First-principles data

We ran r2SCANh on ordered CuAlSe0.5S1.5 (C2) and found that its electronic permittivity is 5.79, its lowest optical vibration at Γ is 75 cm⁻¹ and its highest vibration at Γ, with the longitudinal shift is 492 cm⁻¹.
When Cu2MnTe3 (Imm2) is calculated with DFT-r2SCAN, the formation energy is -0.2 eV/atom.
When MgGa2SnAs4 (I-42m) is calculated with r2SCAN+rVV10, the magnetic moment is 0.0 μB/atom.
When Ag2ZnSiSe3S (Cm) is calculated with AMSET without the carriers' screening of phonons (r2SCAN's bands fitted to HSE06's, with spin-orbit coupling), the share of polar phonons in the pure crystal's scattering of electrons at 900 K is 93 %, the ratio of the best axis's peak power factor with electrons at 900 K by AMSET to the worst axis's at that doping is 1.2, the peak power factor with electrons at 900 K by AMSET along the best axis is 5.8 μW/(cm K²), the conductivity with 10¹⁹ electrons per cm³ at 900 K by AMSET is 90 S/cm and the mobility with 10¹⁹ electrons per cm³ at 900 K by AMSET is 56 cm²/(V s).